Task: estimate the r2SCAN+rVV10 with HSE06 band edges result for PtSb(10-10)/KHoS2(10-14) (remark: this method failed a lab check: a barrier's change between two metals on one substrate; 4f levels left out).
Answer: electron barrier 1.38 eV and hole barrier 1.80 eV

Task: estimate the r2SCAN+rVV10 with HSE06 band edges result for P63/mmc Dy(10-10) on Cmcm InVO4(011) (remark: this method failed a lab check: a barrier's change between two metals on one substrate; 4f levels left out).
Answer: electron barrier 0.39 eV and hole barrier 4.26 eV

Q: What does r2SCAN+rVV10 with HSE06 band edges give for LaPb3(100)/SiO2(001) [I-42d] (remark: this method failed a lab check: a barrier's change between two metals on one substrate)?
A: The electron barrier is 2.69 eV and the hole barrier is 5.14 eV.

Task: estimate the r2SCAN with HSE06 band edges result for Ti2N on SiGe(110) (remark: this method failed its lab check).
Answer: electron barrier 0.55 eV and hole barrier 0.48 eV

Q: What does r2SCAN with hybrid band edges give for amorphous Al0.5Ta0.5O1.71N0.19 on monolayer MoSe2 (remark: a learned potential made the glass; this method failed its lab check)?
A: The electron barrier is 0.963 eV and the hole barrier is 2.58 eV.

Q: What does r2SCAN+rVV10 with HSE06 band edges give for LaPb3(100)/Zr3GeO8(001) (remark: this method failed a lab check: a barrier's change between two metals on one substrate)?
A: The electron barrier is 2.20 eV and the hole barrier is 3.51 eV.

Task: estimate the r2SCAN+rVV10 with HSE06 band edges result for Co2AlSi2(01-11)/BaWO4(001) (remark: this method failed a lab check: a barrier's change between two metals on one substrate).
Answer: electron barrier 0.95 eV and hole barrier 5.27 eV

Q: What does r2SCAN+rVV10 with HSE06 band edges give for Y(0001) on YF3(010) (β-YF3 structure)?
A: The electron barrier is 2.62 eV.

Q: What does r2SCAN+rVV10 with HSE06 band edges give for Im-3m Li(110) on Pbcm CaNb2O4(010) (remark: this method failed a lab check: a barrier's change between two metals on one substrate)?
A: The electron barrier is 1.82 eV and the hole barrier is 0.27 eV.

Q: What does r2SCAN meta-GGA give for O as an interstitial at the interface of CoSi2(001) on Si(001), with half a plane of Co (1.69×10¹⁴ per cm²) (remark: an idealized interface; this method failed its lab check)?
A: The electron barrier is 0.59 eV and the hole barrier is 0.19 eV.

Task: estimate the r2SCAN+rVV10 with HSE06 band edges result for Zn(0001) on CaSnO3(001) (orthorhombic perovskite structure).
Answer: electron barrier 0.71 eV

Task: estimate the r2SCAN with HSE06 band edges result for CoZn13 on 3C-SiC(001) (remark: this method failed its lab check).
Answer: electron barrier 0.47 eV and hole barrier 1.75 eV